DFT results

Calculations on gaseous VCl3(NHtBu) (name: (tert-butylamido)trichlorovanadium) with ωB97X-D3(BJ) yield a shortest V-Cl distance (center to ligand) of 2.150 Å, a longest V-Cl distance (center to ligand) of 2.162 Å, a V-N distance of 1.772 Å, a smallest Cl-V-Cl angle of 110 degrees, a largest Cl-V-Cl angle of 117 degrees and a smallest Cl-V-N angle of 103 degrees.